DFT results

| compound | symmetry | method | remark | result |
|---|---|---|---|---|
| tetragonal AuCr₂ | I4/mmm | r2SCAN | doubtful | DOS near E_F (about ±0.2 eV) 1.075 states/eV per atom; Fermi-surface average of v_F 2.900 10⁵ m/s |
| trigonal TaMoS₂Se₂ | P3m1 | PBE+D3(BJ) | - | DOS near E_F (about ±0.2 eV) 0.435 states/eV per atom |